Crystal	Space group	Case	Method	Remark	Result	observed
hexagonal VNbCSn	P-6m2, No. 187	-	PBEsol	-	lowest optical phonon at the zone centre (negative if imaginary) 75.99 cm⁻¹	-
orthorhombic MgCd3SeTe3	Amm2, No. 38	Br_Se, 1 out of 4	HSE06	-	theoretical widest gap near the Fermi level 1.451 eV; theoretical gap between filled and empty levels 0.000 eV	-
Ta3WRu2	-	thin film exposing the (101) face, t_film ≈ 9 Å, surface ∥ parent {310}_cubic, outermost Ru → Co	HSE03	-	theoretical band gap 0.00 eV	-
Y7RuI12	R-3	Lu substituting for Y (6-fold site), 1 in 14	SevenNet-0 (machine-learned potential)	-	substitution energy 0.37 eV	-
monoclinic CaIrB	C2/m, No. 12	(100) facet, t_film = 7.0 Å	HSE06	-	theoretical band gap 0.00 eV	-
tetragonal Zr3TiN4	I4/mmm, No. 139	P_N (next to 1 Ti and 5 Zr), 1 out of 16	PBEsol	-	density of states within about 0.4 eV of the Fermi level 0.401 states/eV per atom	-
trigonal Zr5Te6	P-3m1, No. 164	Sn_Zr (site 4 of 4), 1 out of 15	HSE06	-	density of states within about 0.4 eV of the Fermi level 0.440 states/eV per atom	-
tetragonal Ta3NbMo4	P4/mmm, No. 123	Zr_Ta (site 3 of 3), 1 out of 12	LDA	-	density of states within about 0.4 eV of the Fermi level 0.748 states/eV per atom	-
monoclinic In4GaAs3Sb2	Cm, No. 8	(010) facet, t_film = 6.6 Å	r2SCAN	-	surface energy 0.53 J/m2	-
cubic LiNbIrAl	F-43m, No. 216	(110) facet, t_film = 8.6 Å	vdW-DF3-opt2	-	work function 3.80 eV	-
tetragonal Ba2Mg3AlGe4	P-4m2, No. 115	As_Ge (site 1 of 3), 12.5% As-doped	r²SCAN+D3(BJ)-ATM+SOC	-	density of states within about 0.4 eV of the Fermi level 0.188 states/eV per atom	-
trigonal VWN2	P3m1, No. 156	Ni_V (site 3 of 3), 1 out of 12	r²SCAN+rVV10	doubtful: it includes the strain energy of another functional's geometry	substitution energy 3.46 eV	-
rhombohedral GeBi2Te4	R-3m, No. 166	Pt_Ge, 1 out of 4	r²SCAN+rVV10	-	lattice constant a 4.315 Å; lattice constant c 41.77 Å; mean distance from the doped site to its 6 nearest neighbours 2.824 Å; change in volume per atom -1.622 %	-
Sr2FeNbO6	P21/c	(010) surface, 11.1 Å film	PBEsol+DMFT	not the ground state	theoretical band gap 2.46 eV	bulk Sr2FeNbO6 (cubic double perovskite, Fm-3m): band gap 2.06 eV
rhombohedral Al7P5As2	R3m, No. 160	V_Al[0] (site 5 of 7), calculated in a cell of 56 atoms	r2SCAN	-	mean outward shift of the defect site's first shell of neighbours 0.081 Å; largest shift of a host atom 0.085 Å	-
tetragonal lanthanum vanadate	I4_1/a, No. 88	(001) facet, t_film = 8.9 Å	LDA	-	ionization potential 7.10 eV	-
pyroxene-type iron metagermanate	-	(001) facet, t_film = 7.5 Å	r2SCAN	doubtful: the run may have ended in a false, metastable or unconverged electronic or spin state	density of states within about 0.2 eV of the Fermi level 0.209 states/eV per atom; spin polarisation near the Fermi level -90.60 %	-
orthorhombic CsGdCdSe3	Cmcm, No. 63	V_Cd[0], calculated in a cell of 36 atoms	PBEsol	-	theoretical widest gap near the Fermi level 1.188 eV; theoretical gap between filled and empty levels 0.000 eV	undoped CsGdCdSe3 (Cmcm): band gap 2.6 eV (single crystal, (010) face)
trigonal Ti12Al6C5N	P-31m, No. 162	-	PET-OMat-S (machine-learned potential)	-	bulk modulus 135 GPa	-
monoclinic VAl2Cl8	C2/c, No. 15	-	BEEF-vdW	-	largest spin moment on one atom 2.643 μB	-
tetragonal KLiZnTe2	I-4m2, No. 119	Li_i[0], calculated in a cell of 25 atoms	r2SCAN	-	theoretical widest gap near the Fermi level 1.848 eV; theoretical gap between filled and empty levels 0.000 eV	-
orthorhombic Cs2Li4AsSb	Pmm2, No. 25	Zn_Li (next to 1 As, 3 Li and 2 Sb), 1 out of 16	HSE06	-	substitution energy 1.32 eV	-
tetragonal BaCuSeF	P4/nmm, No. 129	(100) facet, t_film = 8.3 Å	r2SCAN	-	electron affinity 1.57 eV	-
SrNiAgGe	P4/nmm	(100) surface, 4.0 Å film	vdW-DF3-opt2	-	density of states within about 0.2 eV of the Fermi level 0.925 states/eV per atom	-